At the HSE level, PdReCl6 (space group P-31c) shows a band gap by HSE06 of 2.59 eV.